Calculated properties

[PET-OMat-S (machine-learned potential)] Hf6P3Se4S2 [C2/m] (remark: doubtful: it includes the strain energy of another functional's geometry): E_mix (ref. Hf₂PSe₂ and Hf₂PS₂, both R-3m) = -0.394 meV/atom